Calculated properties

According to PET-OMat-S (machine-learned potential), the (110) surface of Ca5ZnIn4 in P4/mmm (10.7 Å film) (remark: doubtful: the cells may differ in a second way, such as a distortion that only some of them made, so their differences needn't come from the stated change) has an E_surf of 0.53 J/m2.
According to PBEsol, the (10-10) surface of Pd2AuTe6 in P-31m (12.3 Å film) has a WF of 4.88 eV.
At the PBEsol level, a (101) film of BaCo2Si2 (about 11 Å thick (on the ordered crystal's own axes), with Pb for the outermost Si) shows a D(E) averaged from about 0.2 eV below to about 0.2 eV above EF of 0.681 states/eV per atom.
At the HISS level, the (11-20) facet of rhombohedral Cd2HgZn2Se5 in R3m, No. 160 (slab thickness = 8.3 Å) shows an ionization potential of 6.50 eV.
At the MEAM (force field) level, tetragonal Mn3FeNi2 in P4/mmm, No. 123 shows a volume per atom of 11.8 Å3/atom.
At the r2SCAN level, a neutral Ru vacancy in ScRuFe2C in P4/mmm (30-atom cell) (remark: doubtful) shows a D(E) averaged from about 0.4 eV below to about 0.4 eV above EF of 0.691 states/eV per atom.
At the r2SCAN level, a Na_{Sr} center (next to 4 Ag and 3 Ga) in monoclinic Sr2AgGa in P21/m, No. 11 (substituted fraction x = 1/16) shows a ΔE_sub of 0.70 eV.
At the HSE06 level, orthorhombic RhWO5 in Pmma, No. 51 shows a D(E) averaged from about 0.4 eV below to about 0.4 eV above EF of 0.091 states/eV per atom, a spin polarization ratio near the Fermi energy of -66.91 % and a largest on-site spin moment of 0.581 Bohr magnetons.